TiPtS4 [P-3m1] by r2SCAN+D3(BJ) => unit-cell parameter a 3.480 Å, cell length c 10.94 Å